Calculated properties

Compound  Symmetry  Case  Method  Remark  Result
corundum (aluminium oxide)  -  Si(Al)–Si(Al) complex, charge -2, C3 symmetry, local vibrational mode: the 2nd highest of 2  RPBE at r²SCAN's lattice  its lab check passed, but had no case like this; may lie within the host's longitudinal optical band  harmonic wavenumber 909 cm-1
α-cristobalite SiO2(101) with 4.9 single silanols per nm²  -  band of the antisymmetric deformation of CH3 bonded to N (8 modes per cell) at the reacting site after the step O-SiMe3* + ZrCp(NMe2)3 → O-Zr(C5H5)(NMe2)2* + SiMe3(NMe2) (earlier: SiMe3(NMe2) binds at O-H and loses NMe2 as HNMe2), 1.6 nm² cell  rev-vdW-DF2  such values missed their lab check in r2SCAN+rVV10; the product may have lower forms  harmonic wavenumber (intensity-weighted mean) 1440 cm-1
amorphous InGaZnO4 slab bearing 6.9 OH per square nanometer of surface  -  band of the Mo-Cl stretch of Cl bonded to Mo (mixed with the In-O stretch of OH bonded to Ga and In; one mode per cell) at the reacting site before the step O-H* + O-MoO2Cl* → (O)2MoO2* + HCl (earlier: MoO2Cl2 binds at O-H and loses Cl as HCl), 1.2 nm² cell  r²SCAN+rVV10  such values missed their lab check in r2SCAN+rVV10; one small patch, and a learned potential made the glass; less sure, as it couples to atoms that were held  harmonic wavenumber 398 cm-1; harmonic wavenumber with D in place of H 391 cm-1
h-boron nitride  P63/mmc  H(i)–Be(B) complex, at the measured lattice, charge 0, Cs symmetry, local vibrational mode: the only one, mainly a stretch of N-H  HSE06  -  harmonic wavenumber 3346 cm-1
bare Ru(0001)  -  band of the twist of NH2 bonded to two Ru (2 modes per cell) at the reacting site after the step N2H4 → NH2* + NH2* (N2H4 dissociates at its N-N bond), 1.0 nm² cell  r²SCAN+rVV10  such values missed their lab check in r2SCAN+rVV10; the product may have lower forms  harmonic wavenumber (intensity-weighted mean) 625 cm-1; harmonic wavenumber with D in place of H 445 cm-1
zinc-blende indium(III) phosphide  F-43m  P(i) defect, charge +3, Td symmetry, local vibrational mode: the highest of 2 found about its light atoms, 3-fold degenerate, in a phonon gap  r2SCAN  its lab check passed, but had no case like this; further local modes may be missing; may depend on the cell's size and k-points  harmonic wavenumber 262 cm-1; harmonic wavenumber (from the fewer displacements used to compare functionals) 264 cm-1
α-SnO  P4/nmm  In on Sn's site next to N on O's site, charge 0, Cs symmetry, local vibrational mode: the 2nd highest of 2  HSE06 at r²SCAN's lattice  its lab check passed, but had no case like this  harmonic wavenumber 589 cm-1
bare Ir(111)  -  band of the Ti-N stretch of N bonded to two C and Ti (one mode per cell) at the reacting site after the step Ti(NMe2)4 → Ti(NMe2)3* + NMe2*, 1.0 nm² cell  PBEsol  such values missed their lab check in r2SCAN+rVV10; the product may have lower forms  harmonic wavenumber 553 cm-1
GaN(0001) with 0.75 ML OH and 0.25 ML H2O on the top-layer Ga atoms  -  band of the O-H stretch of weakly hydrogen-bonded OH bonded to Ga (the lower in wavenumber of 2 such; 5 modes per cell), 1.0 nm² cell  r²SCAN+rVV10  the slab has an unscreened polarization field  harmonic wavenumber (intensity-weighted mean) 3668 cm-1; harmonic wavenumber with D in place of H 2670 cm-1
β-Si3N4(0001) with 6.0 NH2 and 6.0 NH per nm²  -  band of the N-H stretch of weakly hydrogen-bonded NH bonded to two Si (2 modes per cell) at the reacting site before the step Ru(chd)(CO)3 → Ru(chd)(CO)2* + CO (chd = 1,3-cyclohexadiene), 1.5 nm² cell  PBEsol  such values missed their lab check in r2SCAN+rVV10  harmonic wavenumber (intensity-weighted mean) 3161 cm-1
HfO2(-111) (monoclinic, hydroxylated, terminal OH 2.3/nm², bridging OH 2.3/nm²)  -  band of the bend of OH bonded to two Hf (the 2nd highest in wavenumber of 3 such; one mode per cell) at the reacting site after the step O-H* + HfBr4 → O-HfBr3* + HBr, 1.3 nm² cell  r²SCAN+rVV10  such values missed their lab check in r2SCAN+rVV10; the product may have lower forms  harmonic wavenumber 927 cm-1; harmonic wavenumber with D in place of H 669 cm-1
Si(100)-(2×1) with coadsorbed OH and H (one pair per dimer, all OH along one edge of the dimer row)  -  band of the Si-O stretch of OH bonded to Si (one mode per cell) at the reacting site after the step O-H* + O-MoO2Cl* → (O)2MoO2* + HCl (earlier: MoO2Cl2 binds at O-H and loses Cl as HCl), 1.2 nm² cell  PBEsol  the product may have lower forms  harmonic wavenumber 779 cm-1
(10-10) surface of AlN with one NH2 group bonded to each outermost aluminum and one hydrogen atom to each outermost nitrogen  -  band of the symmetric N-H stretch of NH2 bonded to Al and Hf (one mode per cell) at the reacting site before the step N-H* + N-Hf(NH2)3* → (N)2Hf(NH2)2* + NH3 (earlier: HfCl4 binds at N-H and loses Cl as HCl, then NH3 replaces the grafted group's Cl with NH2, releasing HCl (three times)), 0.9 nm² cell  rev-vdW-DF2  -  harmonic wavenumber 3320 cm-1
bixbyite indium sesquioxide  Ia-3  Zn(In)–N(O) complex, charge +3, C1 symmetry, local vibrational mode: the 3rd highest of 3  r2SCAN  its lab check passed, but had no case like this  harmonic wavenumber 666 cm-1; harmonic wavenumber (¹⁵N in place of ¹⁴N at the defect's N) 661 cm-1
4H-SiC  P63mc  C on Si's site next to N on C's site, 4H polytype, charge 0, Cs symmetry, local vibrational mode: the 2nd highest of 3, mostly of atoms other than the defect's C and N, in a phonon gap  RPBE at r²SCAN's lattice  its lab check passed, but had no case like this  harmonic wavenumber 706 cm-1
B3 aluminum arsenide  -  Va(As)–Be(Al) complex, charge -1, Cs symmetry, local vibrational mode: the highest of 3  HSE06 at r²SCAN's lattice  -  harmonic wavenumber (64-site cell, one k-point) 565 cm-1